{"formula": "ordered Mg2Sn0.5Ge0.5O4", "sg": "#8", "xc": "WC", "remark": "doubtful: it includes the strain energy of another functional's geometry", "excess enthalpy over a mechanical mixture of Cmc21 Mg2GeO4 and Cmc21 Mg2SnO4 [meV/atom]": 8.920}